Computed values

1. α-cristobalite-type SiO2(101) with a surface NH2 concentration of 4.9 × 10¹⁸ m⁻², adsorbed product of the step N-H* + HfCl4 → N-HfCl3* + HCl, adsorbate coverage of 0.61 per nm²: r2SCAN on r2SCAN+rVV10 geometries (remark: one of several forms of this termination; the surface is metastable, as it has a lower form; the product may have lower forms) ΔE_vac (adsorbate-covered minus adsorbate-free surface) 1.56 eV